At the r2SCAN meta-GGA level, GdMnSi in P4/nmm, No. 129 shows an occupation n_3p per Si atom of 3.3 and a centroid of the occupied Si 3p PDOS (E_F = 0) of -2.80 eV.
According to r2SCAN meta-GGA, CFe2Ge2La2 in C2/m, No. 12 has an occupation n_5d per La atom of 2.1, an occupation n_4f per La atom of 0.2, a centroid of the occupied La 4f PDOS (E_F = 0) of -1.92 eV, an occupation n_3d per Fe atom of 6.7, a centroid of the occupied Fe 3d PDOS (E_F = 0) of -2.65 eV and an occupation n_4s per Ge atom of 1.4.